α-quartz GeO₂ (P3₁21), F on the O site (F_O)
functional: HSE06
remark: the host's gap may be too narrow; this method missed its lab check
E_CBM - E(−/+): 1.32 eV

nitrogen incorporated in place of oxygen in an amorphous InGaZnO₄ network quenched at 270 kelvin per picosecond, fourfold oxygen site, bonds of 1.87 and 1.92 Å to Ga, 2.18 Å to In and 2.22 Å to Zn before defect formation
functional: HSE06
remark: a learned potential made the glass; not checked against measurements, and a related check on crystals missed; a single hole may be bound too weakly; one site in one model; may include the glass's own relaxation; includes a lasting rearrangement of the glass
E_CBM - E(0/+): 0.55 eV
E(0/+) - E_VBM: 1.76 eV

interstitial H in amorphous In-Ti oxide (In:Ti = 5:1), 155-atom sample no. 2
functional: HSE06 (relaxed in HSE06)
remark: a learned potential made the glass; not checked against measurements; the RPA puts such levels lower in energy
conduction band minimum minus the (+1/-1) transition level from the lowest formation energy over sites in each charge state (only the hydride included for -1): -0.93 eV
E_CBM − ε(+1/-1), each charge state in its own ground-state site: -0.44 eV

oxygen interstitial (O_i) in a-In-Ga-Zn-O with In:Ga:Zn = 2:1:2, site whose relaxed q = 0 state is a peroxy group, bonds in Å: first O to Zn 2.00 and In 2.14, second O to Zn 1.93 and In 2.27
functional: HISS
remark: a learned potential made the glass; not checked against measurements, and a related check on crystals missed; a single hole may be bound too weakly; one site in one model; includes a lasting rearrangement of the glass
E_CBM - E(2−/−): 1.06 eV
E(2−/−) - E_VBM: 2.17 eV

hydrogen interstitial (H_i) in amorphous In-Sn oxide with In:Sn = 5:1, 155-atom supercell, sample 1
functional: HSE06 (relaxed in HSE06)
remark: a learned potential made the glass; not checked against measurements; the RPA puts such levels lower in energy
conduction band minimum minus the (+1/-1) transition level from the lowest formation energy over sites in each charge state (only the hydride included for -1): -1.48 eV
E_CBM − ε(+1/-1), each charge state in its own ground-state site: -1.17 eV

an adatom of Cs on free-standing monolayer h-BN
functional: HSE06
remark: the electrons may not be bound; the conduction band edge is a weakly bound state; such values missed their lab check
E_CBM - E(0/+): 2.17 eV

Cl on O's site in amorphous In-Ga-Zn oxide (In:Ga:Zn = 2:3:1), at an O site originally bonded to Ga at 1.88 Å, Ga at 2.02 Å, Zn at 2.12 Å, In at 2.22 Å
functional: r2SCAN
remark: a learned potential made the glass; not checked against measurements; one site in one model; one of its charges may have a lower form; includes a lasting rearrangement of the glass; in a larger cell the conduction band may take its electrons
E_CBM - E(−/+): -0.88 eV

substitutional Cl on the O site in amorphous Ga-Zn-O (Ga:Zn = 1:5), site-averaged
functional: DD-PBE0
remark: a learned potential made the glass; not checked against measurements; some of its traps are shallow in r2SCAN, and may ionise in a larger cell
E_CBM - E(−/+): 0.09 eV

hydrogen interstitial (H_i) in a-In-Sn-Zn-O with In:Sn:Zn = 3:1:2, site-averaged
functional: DD-PBE0
remark: a learned potential made the glass; not checked against measurements
E_CBM − ε(+1/-1) (hydride only for q = -1): -0.92 eV

interstitial O in amorphous In-Ga-Zn oxide (In:Ga:Zn = 2:1:1), at a site where it rests at charge 0 as a peroxide ion, with O bonded to Ga at 2.01 Å, In at 2.18 Å, and O bonded to In at 2.20 Å, In at 2.21 Å, In at 2.60 Å
functional: HISS
remark: a learned potential made the glass; not checked against measurements, and a related check on crystals missed; a single hole may be bound too weakly; one site in one model; includes a lasting rearrangement of the glass
E_CBM - E(2−/−): 1.72 eV
E(2−/−) - E_VBM: 1.65 eV

interstitial H in amorphous In-Ga-Sn-Zn oxide (In:Ga:Sn:Zn = 2:1:1:2), site-averaged
functional: DD-PBE0
remark: a learned potential made the glass; not checked against measurements; some of its traps are shallow in r2SCAN, and may ionise in a larger cell
E_CBM - E(−/+): -0.53 eV
energy separation EC − ET for the +1/-1 transition, each charge state having made any downhill hop: -0.54 eV

substitutional N on the O site in amorphous In-Ga-O (In:Ga = 1:5), at an O site with original Ga–O bond lengths of 1.84, 1.85 and 2.14 Å
functional: DD-PBE0
remark: a learned potential made the glass; not checked against measurements, and a related check on crystals missed; a single hole may be bound too weakly; one site in one model
E_CBM - E(0/+): 1.59 eV
E_CBM - E(−/0): 1.13 eV
E(0/+) - E_VBM: 2.81 eV
E(−/0) - E_VBM: 3.27 eV

hydrogen interstitial (H_i) in amorphous Sn-Zn oxide with Sn:Zn = 1:1, 155-atom supercell, sample 2
functional: HISS
remark: a learned potential made the glass; not checked against measurements
E_CBM − ε(+1/-1), each charge state in its own ground-state site: -0.25 eV

oxygen interstitial (O_i) in amorphous Ga-Zn oxide with Ga:Zn = 2:1, at a site where it rests at charge 0 as a peroxide ion, with O bonded to Ga at 1.95 Å, Zn at 2.03 Å, Ga at 2.03 Å, and O bonded to Ga at 1.99 Å, Zn at 2.22 Å
functional: HISS
remark: a learned potential made the glass; not checked against measurements, and a related check on crystals missed; a single hole may be bound too weakly; one site in one model; a lower form of another sort isn't counted
E_CBM - E(−/0): 1.58 eV
E(−/0) - E_VBM: 2.54 eV

V_O in a-In-Zn-O (In:Zn = 1:3), 153-atom supercell, sample 1
functional: HISS
remark: a learned potential made the glass; not checked against measurements
E_CBM − ε(+2/0), each charge state in its own ground-state site: -0.12 eV

O vacancy in amorphous In2O3 (in cells of 150 atoms), averaged over 6 O sites, each coordinated by 3 In
functional: HSE06
remark: a learned potential made the glass; not checked against measurements; the RPA puts such levels lower in energy; leaves out sites that trap nothing; some of its traps are shallow in r2SCAN, and may ionise in a larger cell
energy separation EC − ET for the +2/0 transition, each charge state having made any downhill hop: -1.09 eV

chlorine-on-oxygen substitutional defect in amorphous indium-gallium-zinc oxide (In:Ga:Zn molar ratio of 10:1:1), at an O site with original In–O bond lengths of 2.01, 2.12 and 2.14 Å
functional: HISS
remark: a learned potential made the glass; not checked against measurements; one site in one model; one of its charges may have a lower form; includes a lasting rearrangement of the glass
E_CBM - E(−/+): -0.68 eV

3R-MoS2 (R3m), interstitial Ta
functional: DD-RSH-CAM
remark: a lower state may be missing; spin-orbit coupling matters here, and is left out; a less sure level; may be too deep; less sure for a partly filled d or f shell; this method missed its lab check
E_CBM - E(0/+): 0.18 eV